First-principles data

| crystal | symmetry | case | functional | QTAIM charge of the Ti atom with the defect in the +1 charge state [e] | QTAIM charge of the Ti atom with the defect in the 0 charge state [e] | QTAIM charge of the Ti atom with the defect in the -1 charge state [e] |
|---|---|---|---|---|---|---|
| rhombohedral LaAlO<sub>3</sub> | R-3c, no. 167 | titanium at the aluminum position | r²SCAN | 2.32 | 2.01 | 1.79 |